Simulation summary

HISS gives an O vacancy near the interface of SiO2 on Si3N4 (model 2) (layer: amorphous SiO2, distance from interface 1: 1.3 Å, bonded atoms: 2 Si) (remark: one site in one model; includes a wider rearrangement of the stack; the same calculation in HSE06 missed its lab check) a transition level above valence band of amorphous Si3N4 (0/-1) of 3.90 eV and a transition level above valence band of amorphous Si3N4 (-1/-2) of 4.48 eV.